| Compound | Symmetry | System | Functional | Remark | Result |
|---|---|---|---|---|---|
| amorphous Al2O3 on monolayer WSe2 | - | Al atom (bonded to 4 O at 1.71 to 1.89 Å; 1.7 Å from the defect's centre; 2.0 Å into the amorphous Al2O3 from the interface) at an O dangling bond (backed by two Al) (charge -1; 1.3 Å into the amorphous Al2O3 from the interface) in a stack | PBEsol ΔSCF on HSE06+D3(BJ) geometries | atoms' shifts narrowly missed their lab check; one small model of the interface; the frozen core made Al's shifts 12% off in test molecules | core-level shift (CLS) of Al 2p from its mean binding energy inside the pristine (defect-free) amorphous Al2O3 -0.62 eV; ΔE_init(Al 2p) relative to the mean binding energy inside defect-free a-Al2O3 -0.58 eV; final-state contribution to the Al 2p core-level shift relative to the mean line inside defect-free amorphous Al2O3 -0.04 eV |
| Al2O3-covered, arsenic-terminated In0.5Ga0.5As(001) | - | Al atom (bonded to 4 O at 1.72 to 1.84 Å; bonded to the added O; 1.0 Å into the amorphous Al2O3 from the interface) at an As dangling bond (backed by one Al, one Ga and one In) with O in place of the As (charge 0; 0.7 Å into the In0.5Ga0.5As from the interface) in a stack | PBEsol ΔSCF on HSE06 geometries | atoms' shifts narrowly missed their lab check; one small model of the interface; the alloy is an ordered stand-in; the frozen core made Al's shifts 12% off in test molecules | Al 2p BE shift vs. the same atom without the defect -0.19 eV; Al 2p initial-state shift referenced to the same atom without the defect -0.65 eV; final-state component of the Al 2p CLS vs. the same atom in the defect-free cell 0.46 eV |
| metal-insulator-metal stack (amorphous Al2O3, TaN(001) electrodes) | - | Al atom (bonded to 4 O at 1.78 to 1.90 Å and 1 N at 1.95 Å; 2.4 Å into the amorphous Al2O3 from the electrode's outer plane) in a stack | r²SCAN ΔSCF | atoms' shifts narrowly missed their lab check; one small model of the interface; the stack has a lower, rebuilt form; the shift's zero is unsure by a few tenths of an eV; the frozen core made Al's shifts 12% off in test molecules | Al 2p binding energy shift relative to the average in amorphous Al2O3 at 3 to 5.5 Å from the metal -0.23 eV |
| m-zirconia | - | Hf(Zr)–Al(Zr), charge -1, atom: Al with 6 O at 1.86 to 2.13 Å, part of the defect | HSE06 ΔSCF on r²SCAN geometries | such values missed their lab check, which had only other elements | Al 2p XPS chemical shift vs. Al on the Zr site (q = -1) 0.01 eV |
| α-alumina | R-3c, rhombohedral | La(Al)–F(O), charge -1, atom: Al with 1 F at 1.81 Å and 5 O at 1.86 to 2.04 Å, 1.8 Å from the defect | PBEsol ΔSCF on r²SCAN geometries | such values missed their lab check, which had only other elements | Al 2p core-level shift (CLS) referenced to the ideal bulk crystal -0.73 eV |
| Al0.25Ga0.75N capped with SiO2 on its polar surfaces | - | Al atom (bonded to 1 O at 1.80 Å and 3 N at 1.85 to 1.88 Å; bonded to the added O; 1.5 Å into the Al0.25Ga0.75N from the interface at the N face (000-1) of Al0.25Ga0.75N) at an N dangling bond (backed by two Ga and one Al) with O in place of the N (charge 0; 1.1 Å into the Al0.25Ga0.75N from the interface at the N face (000-1) of Al0.25Ga0.75N) in a stack | PBEsol ΔSCF on HSE06 geometries | atoms' shifts narrowly missed their lab check; one small model of the interface; the frozen core made Al's shifts 12% off in test molecules | Al 2p BE shift vs. the same atom without the defect 0.21 eV; Al 2p initial-state shift referenced to the same atom without the defect 0.16 eV; final-state component of the Al 2p CLS vs. the same atom in the defect-free cell 0.05 eV |
| Al2O3 on 4H-SiC(0001) | - | Al atom (bonded to 5 O at 1.84 to 1.98 Å; 3.0 Å from the defect's centre; 1.7 Å into the amorphous Al2O3 from the interface at the Si face (0001) of 4H-SiC) at interstitial H (charge +1; 1.2 Å into the amorphous Al2O3 from the interface at the Si face (0001) of 4H-SiC) in a stack | HSE06 ΔSCF | atoms' shifts narrowly missed their lab check; one small model of the interface; the frozen core made Al's shifts 12% off in test molecules | Al 2p BE shift vs. the same atom without the defect 0.19 eV |
| all-amorphous Al2O3-on-In3GaZn2O8 stack | - | Al atom (bonded to 4 O at 1.72 to 1.85 Å; 2.2 Å from the defect's centre; 2.2 Å into the amorphous Al2O3 from the interface) at an O vacancy (charge +2; 2.1 Å into the amorphous Al2O3 from the interface) in a stack | r²SCAN ΔSCF on HSE06 geometries | atoms' shifts narrowly missed their lab check; one small model of the interface; includes a wider rearrangement of the stack; atoms move off their sites; the frozen core made Al's shifts 12% off in test molecules | Al 2p BE shift vs. the same atom without the defect 1.47 eV |